First-principles data

- the gas-phase dissociative electron attachment e⁻ + 4-ClC6H4NH2 → C6H4Cl (SMILES Clc1cc[c]cc1) + NH2⁻, parent molecule: 4-chloroaniline: ωB97M-V//ωB97X-D3(BJ) (remark: not checked against measurements) Eth (thermochemical, 0 K) 3.84 eV